Computed values

## ReSnTeS2Se (Cm), biaxially strained by +3% in the (010) plane
DFT-PBEsol results
density of states within about 0.4 eV of the Fermi level: 0.425 states/eV per atom
energy relative to the unstrained cell: 9.833 meV/atom
mean in-plane stress, positive in tension: 2.123 GPa

## titanium vanadium oxide (TiVO4) (I41md), -1% strain applied along the [100] axis
DFT-PBEsol results
net moment: 0.17 μB/atom

## β1-K2UF6
DFT-r2SCAN results
net moment: 0.22 μB/atom

## V4WC4O (R-3m)
DFT-PBEsol results
energy of formation: -0.67 eV/atom